Calculated properties

Task: estimate the r²SCAN result for Na$_{2}$Zn(PO$_{4}$)(OH) (P2$_{1}$/c) (remark: without LO-TO splitting).
Answer: highest-frequency Γ mode without LO–TO splitting 3433 cm-1